Simulation summary

PET-OMAD-S (machine-learned potential) run on (010) Sn2SrZn2 surface (P21/m), thickness t = 6.8 Å finished: surface energy = 0.63 J/m2
SevenNet-0 (machine-learned potential) run on (001) CaPRh surface (P213), thickness t = 12.3 Å finished: surface energy = 0.99 J/m2